GGA-PBEsol gives I4 In1 K2 Na1 (P2/m) (-0.75% uniaxial deformation along [010]) (remark: without LO-TO splitting) a highest optical phonon frequency at Γ of 132 cm^-1.